Calculated properties

Compound & Case & Functional & Electron affinity [eV] \\
\hline
VReS4 & freestanding sheet, on the lattice of MoReS4 & PBEsol+SOC & 4.89 \\
GeS (germanium(II) sulfide) & freestanding sheet, -1% biaxial strain in its plane & HSE06@PBE & 3.13 \\